## Ni2In-type magnesium germanide
PBEsol results
theoretical density: 3.49 g/cc
density of states at the Fermi level: 0.32 per eV per atom
experimental value: Mg2Ge (Fm-3m): density = 3.09 g/cm³ (298 K)

## YPtSi [No. 62]
r2SCAN results
spectral width of the hyperbolic region: 0.00 eV
chroma: 4
color coordinate L*: 72
color coordinate a*: 1
CIE b*: 4
plasma energy (minimum over polarisation directions): 3.47 eV

## CoSc(BO$_3$)$_2$ [No. 148]
r2SCAN results
magnetic moment: 0.0 μ_B/atom

## KAsS$_2$ [No. 15]
HSE06 results
theoretical energy band gap: 2.5 eV

## Sr$_4$BiSbO [No. 107]
HSE06 results
theoretical direct band gap: 1.68 eV

## K$_{16}$O$_7$(O$_2$) [No. 71]
r2SCAN results
magnetic moment: 0.0 μ_B/atom

## HgNiF$_6$ [No. 148]
r2SCAN+U results
theoretical density: 6.16 g/cc
E$_{compound}$ − E$_{competing}$ phases: -43 meV atom⁻¹

## LiAgNb$_2$O$_6$ [No. 148]
r2SCAN+rVV10 results
magnetic moment: 0.0 μ_B/atom

## TlPbTe2F2 [P21/m]
r2SCAN+rVV10 results
width of the transparency window above the lowest plasmon: 0.00 eV
spectral width of the hyperbolic region: 2.40 eV
chroma: 34
color coordinate L*: 84
color coordinate a*: -10
CIE b*: 33

## AgSiAs [No. 160]
r2SCAN results
theoretical density: 5.07 g/cc
E$_{compound}$ − E$_{competing}$ phases: 138 meV atom⁻¹
cohesive energy: 3.41 eV per atom

## ScCuAsCl [No. 164]
r2SCAN, of the electrons alone, at long wavelengths results
n: 3.053
birefringence magnitude: 1.217

## MgZnNF [No. 74]
HSE06 results
theoretical direct band gap: 2.49 eV
theoretical density: 4.64 g/cc
E$_{compound}$ − E$_{competing}$ phases: 118 meV atom⁻¹

## HfTiCl4 [Pmmn]
r2SCAN+rVV10 results
magnetic moment: 0.0 μ_B/atom

## BeSiP$_2$ [No. 33]
r2SCAN results
theoretical density: 2.46 g/cc
E$_{compound}$ − E$_{competing}$ phases: 13 meV atom⁻¹
cohesive energy: 4.25 eV per atom

## Pd$_2$Te$_2$I [No. 164]
r2SCAN+rVV10 results
theoretical density: 7.48 g/cc
E$_{compound}$ − E$_{competing}$ phases: 157 meV atom⁻¹
cohesive energy: 3.27 eV per atom
density of states at the Fermi level: 0.70 per eV per atom

## Si$_4$O$_7$F$_2$ [No. 1]
r2SCAN+rVV10 results
heat of formation: -3.1 eV per atom